Simulation summary

We ran r2SCAN+rVV10//rev-vdW-DF2 on the CH3CH(CH3)NCCH3 adsorbate on the Co/Si-terminated CoSi2(110) facet (remark: the same calculation in rev-vdW-DF2 missed its lab check) and found that its formation energy relative to CH4(g), NH3(g) and H2(g) is 3.43 eV.

When beta-Ga2O3 (C2/m) containing 3.2×10²¹ selenium atoms per cubic centimeter in place of 5.56% of its oxygen atoms (neutral dopants in periodic images, 3 Ga neighbours, 1 tetrahedral, cell of undoped host at r2SCAN, no SOC) is calculated with DFT-r2SCAN (remark: not checked against measurements; the valence band edge is ill-defined), the theoretical mean energy of the third-lowest impurity band in the gap (above the valence band edge) is 0.99 eV, the theoretical bottom of the third-lowest impurity band in the gap (above the valence band edge) is 0.83 eV, the theoretical top of the third-lowest impurity band in the gap (above the valence band edge) is 1.24 eV, the filling of the third-lowest impurity band in the gap is 100 %, the share on Se of the third-lowest impurity band in the gap is 39 % and the share on Se's neighbors of the third-lowest impurity band in the gap is 9 %.

We ran r2SCAN+rVV10 on a short-circuited Mo(110)/ZrO2(001)/Mo(110) capacitor with a polar Pca2_1 film (8 cation planes thick, bcc Mo strained to fit the film, abrupt single-domain model, polarization counted from cubic fluorite, with 1/2 F added for each outermost cation at its top interface, polarized away from the top interface, at the interface that the polarization points away from) (remark: not checked against measurements) and found that its density of atomic contacts across the interface between film-side O and electrode-side Mo is 17.5 per nm², its minimum O(film)–Mo(electrode) interatomic distance d_min is 2.05 Å, its mean contact distance d(O_film–Mo_electrode) is 2.17 Å, its density of atomic contacts across the interface between film-side F and electrode-side Mo is 5.0 per nm², its minimum F(film)–Mo(electrode) interatomic distance d_min is 2.18 Å and its mean contact distance d(F_film–Mo_electrode) is 2.27 Å.

We ran DFT-PBEsol on ZrPtGa [P-62m] (remark: not checked against measurements; the phonons aren't converged; the lattice has imaginary phonons at 295 K in one or more functionals) and found that its (ρ₀λ)_a, constant mean free path is 345 ×10⁻¹⁶ Ω m², its c-axis ρ₀λ figure of merit in the constant-mean-free-path approximation is 9.66 ×10⁻¹⁶ Ω m² and its ρλ averaged over directions at constant λ is 27.5 ×10⁻¹⁶ Ω m².

We ran RPBE on Sn diffusion in bulk fcc Rh (remark: the same calculation in r2SCAN missed its lab check) and found that its activation enthalpy of diffusion, including any defect formation enthalpy is 3.16 eV.

When an H atom (neighbours In at 1.81 Å (which has 4 O), In at 2.08 Å (5 O), In at 2.21 Å (3 O); nearest O at 2.47 and 2.63 Å) at an O vacancy with one H 2.5 Å away (charge -1; as H on metal; the missing O was bonded to 3 In; the metals nearest to the vacant site are In at 1.9 Å, In at 2.2 Å, In at 2.4 Å, In at 2.5 Å and Ga at 3.6 Å) in amorphous InGaZnO_x (In/Ga/Zn molar ratio 5/1/6) is calculated with DFT-r2SCAN (remark: such values missed their lab check, which had only other elements; a learned potential made the glass; it may ionize in a larger cell; metals trap two of the electrons, and in HSE06 such forms are almost never as stable as charge +1; includes a lasting rearrangement of the glass), the electric quadrupole coupling constant C_Q of the ²H nucleus is 0.054 MHz and the η (EFG) is 0.47.

We ran DFT-r2SCAN on cleavage through a sheet of Rh on Ir sites in the (111) plane of Ir [Fm-3m] (3.91 Rh per nm² or 1 per 4 primitive cells of the plane, neutral cell, cut between atomic planes 2.22 Å apart) and found that its decohesion energy for complete rigid separation is 5.123 J/m2.

We ran G0W0@r2SCAN + r2SCAN relaxation energies on the Ag interstitial in B-Nb2O5 [C2/c] (remark: a lower state may be missing; less sure for a partly filled d or f shell; a charge may not be stable; the host's gap is unsure; not converged with the cell's size; not checked against measurements) and found that its (3+/2+) CTL above the VBM is 1.08 eV and its (2+/+) CTL above the VBM is 1.15 eV.

We ran DLPNO-CCSD(T)/CBS//B3LYP-D4 plus ωB97M-V/SMD solvation on the formation of CH4 and Si(OH)(ONH2)(OSiH3)2 from Si(OH)(CH3)(OSiH3)2 and NH2OH in aqueous solution (1 M undissociated species in pure water, implicit solvent only) (remark: checked against only a few measurements) and found that its free-energy change ΔG from reactants to products at 25 °C is -86.4 kJ mol⁻¹.

We ran PBEsol (partly with r2SCAN force constants) + T-matrix and Boltzmann transport on the Al interstitial in zinc-blende GaP [F-43m] (+1 charge state, 1 × 10²⁰ defects per cm³, excluding phonon scattering by free carriers) (remark: the same calculation in r2SCAN missed its lab check on dopants that give free carriers; the defect's scattering is probably a little low) and found that its mean phonon relaxation rate due to defect scattering at 0.5 THz is 0.024 ns⁻¹, its mean phonon relaxation rate due to defect scattering at 1 THz is 0.54 ns⁻¹, its mean phonon relaxation rate due to defect scattering at 1.5 THz is 7.3 ns⁻¹, its mean phonon relaxation rate due to defect scattering at 2 THz is 130 ns⁻¹ and its mean phonon relaxation rate due to defect scattering at 3 THz is 83 ns⁻¹.

We ran BEEF-vdW on rescaled rev-vdW-DF2 geometries on S absorbed interstitially below the ferromagnetic Co(0001) surface (2.1 × 10¹⁴ S atoms/cm², most stable position in the 2.15–4.3 Å depth range) (remark: the same calculation in rev-vdW-DF2 missed its lab check on pure metals; metastable, as a structure with a displaced host atom lies lower) and found that its reaction energy for H2S(g) → S(absorbed) + H2(g) (negative if exothermic) is 2.59 eV and its ΔE vs. S(ads) is 4.41 eV.

We ran LAK ΔSCF on r2SCAN geometries on a Ga atom (with a share of the trapped electrons; neighbours O at 1.89, 1.90 and 1.91 Å; nearest metal Ga at 2.43 Å; 1.56 Å from the defect) at an O vacancy (charge 0; the missing O was bonded to 3 Ga; nearest metals Ga at 1.4 Å, Ga at 1.6 Å, Ga at 2.3 Å, Ga at 3.1 Å and Ga at 3.6 Å) in a-Ga2O3 (remark: not checked against measurements; a learned potential made the glass) and found that its Ga 2p core-level binding energy shift relative to the Ga average in the defect-free film is -0.38 eV.

We ran HSE06 on r2SCAN geometries on InSb (F-43m) at a substitutional Cd doping level of 4.5×10²⁰ cm⁻³ (In-site dopant fraction x = 3.12%) (periodically repeated neutral impurity, at the pure host's r2SCAN+rVV10 lattice constants, SOC not included) (remark: this method missed its lab check) and found that its theoretical ΔE_g (undoped host, same hole density, jellium background) is -0.012 eV, its optical gap widening in a charged cell of the undoped host with as many holes and a uniform negative background is 0.392 eV, its optical mass m_opt with the acceptors replaced by host atoms and jellium at the same hole count is 0.369 m_0 and its bare plasma frequency ω_p of the pristine host at equal hole density in a uniform neutralising background is 1.30 eV.

When a C atom (in C2H6NSb; bonded to 3 H and N; one of 2 alike) of the adsorbed product of the step O-Sb(NMe2)2* + H → O-Sb(NMe2)* + HNMe2 (earlier: Sb(NMe2)3 binds at O-H and loses NMe2 as HNMe2) on α-cristobalite SiO2(101) with 4.9 single silanols per nm² (coverage 0.61 per nm²) is calculated with r2SCAN ΔSCF on r2SCAN+rVV10 geometries (remark: not checked against measurements; the product may have lower forms), the initial-state part of the C 1s shift (relative to C bonded to 3 H and N in gaseous Sb(NMe2)3) is 0.60 eV.

We ran RPBE//r2SCAN+rVV10 on the etch step *RuCl3 + *Cl → RuCl4(g) (the Ru is an adatom, and takes Cl from the terrace) on RuAl(110) with 6.0 Cl per nm² on the terrace (1.00 nm^2 surface supercell) (remark: not checked against measurements; a structure isn't fully relaxed; its electronic state is in doubt; r2SCAN+rVV10's magnetism here may be an artefact; the open-shell product is less sure) and found that its ΔE to the separated products is 2.45 eV and its desorption energy (E_des) of the gas-phase product is 2.09 eV.

When Sc at the coincidence interface of Mo(110) with Ru(0001) (one solute atom per 1.05 nm², matched at 15:16 surface cells, rotated by 24.7°, Ru strained by 3% and 0.9%) is calculated with DFT-PBEsol (remark: the same calculation in r2SCAN missed its lab check; an idealized interface, with no sites tried inside the Ru), the Δ(2γ_int) per solute atom in the Rice-Wang model, solute on the Mo fracture surface (negative = embrittling) is -0.78 eV.

When the etch step (*Ge)2(*GeH)Ge(OH) + HF(g) + HF(g) → (*Ge)(*GeH)GeF(OH) + *GeH + HF(g) (HF breaking the Ge-Ge back bond, with a second HF as the proton's relay) on dimerized Ge(100)-(2×1) with one OH at the same end of every dimer in the row and one H at the opposite end (at the Ge initially bonded to O at 1.80 Å and to Ge at 2.44, 2.45 and 2.52 Å, breaking its 2.44 Å bond, 1.28 nm² cell) is calculated with transition-state theory on HSE06-D3(BJ)//r2SCAN+rVV10 with a ωB97M-V cluster correction (remark: r2SCAN+rVV10 missed its lab check on barriers; the relay never takes the proton), the log10 k (k in s⁻¹, reaction from the adsorbed state, 25 °C) is -21.3, the log10 k (k in s⁻¹, reaction from the adsorbed state, 250 °C) is -6.2 and the log10 k (k in s⁻¹, reaction from the adsorbed state, 600 °C) is 1.9.

When the ligand transfer F* + GeCl4 → Cl* + GeFCl3, which hands Cl to a top In atom (originally bonded to 6 F) on (01-12) facet of InF3 (1.17 nm^2 surface supercell) is calculated with r2SCAN+rVV10 (remark: not checked against measurements), the energy of the deepest minimum found relative to the separated reactants is -1.00 eV and the reaction energy from the most strongly bound state found to the separated products is 0.76 eV.

We ran rev-vdW-DF2//r2SCAN+rVV10 on the reaction O-SiH(NMe2)2* + H2O → O-SiH(NMe2)(OH)* + HNMe2 (co-reactant's ligand exchange; following O-H* + SiH(NMe2)3 → O-SiH(NMe2)2* + HNMe2; the grafted Si is bonded to one O of the surface) on hydroxylated m-HfO2(-111) with 2.3 terminal and 2.3 bridging OH per nm² (slab area 1.31 nm² per cell) (remark: r2SCAN+rVV10 missed its lab check on barriers; a higher saddle may lie on the way; the barrier may be largely the molecule's release from another site; the by-product is still bonded) and found that its transition-state energy relative to the adsorbed products is 0.56 eV.

We ran HSE06 on r2SCAN geometries on an In atom (bonded to 6 O; 3.92 Å from the defect) at an O vacancy (charge +2; the missing O was bonded to 2 In and 1 Zn; nearest metals In at 2.1 Å, Zn at 2.2 Å, In at 2.3 Å, Zn at 2.6 Å and Zn at 3.2 Å) in a-In-Zn-O (cation ratio In:Zn = 1:2) (remark: such values missed their lab check, which had only other elements; a learned potential made the glass) and found that its ¹¹⁵In quadrupolar coupling constant C_Q is 212 MHz.

We ran rev-vdW-DF2 on the band of the symmetric Ru-Al stretch of Al bonded to C, O and three Ru (mixed with the skeletal bend at Al bonded to C, O and three Ru; motion of the slab's own bonds; one mode per cell) at the reacting site after the step AlMe2(OiPr) → AlMe(OiPr)* + Me* on clean (0001) surface of ruthenium (supercell cross-section 1.0 nm²) (remark: not checked against measurements; the product may have lower forms) and found that its integrated IR absorption intensity per cell, polarised along the surface normal is 5.3 km/mol.

When substitutional Os on the Al site in wurtzite AlN (charge +3, spin 1, about C3v symmetry, nucleus: Al with 4 N at 1.84 to 2.03 Å, 3.1 Å from the atom with the most spin, mean of 3 alike) is calculated with DFT-HSE06 (remark: the isotropic part lacks core polarization), the smallest-magnitude principal value of the ²⁷Al hyperfine tensor is 6.88 MHz, the aluminum-27 A-tensor principal value ranked second by magnitude is 7.21 MHz and the largest-magnitude principal value of the ²⁷Al hyperfine tensor is 12.3 MHz.

When interstitial Ni in a-SiCN:H with 21 at.% H (defect charge 0, ensemble average over cells) is calculated with DFT-r2SCAN (remark: the glass is a bond-switching model; the guest binds to a flaw of the glass in some cells), the Bader charge of Ni in the initial-state minimum before the hop is -0.11 e, the M_tot at the migration IS is 0.0 μ_B, the nearest-neighbour distance of Ni in the initial state of migration is 1.86 Å and the strain energy of the glass in the initial state of migration is -0.15 eV.

When N on C's site next to interstitial N in 4H-SiC [P63mc] (4H polytype, charge +1, Cs symmetry, local vibrational mode: the 3rd highest of 5, mostly of atoms other than the defect's N and N) is calculated with DFT-r2SCAN, the isotopic shift Δω in the harmonic approximation (¹³C relative to ¹²C at a site 1.39 Å from the N of the defect) is -31.0 1/cm.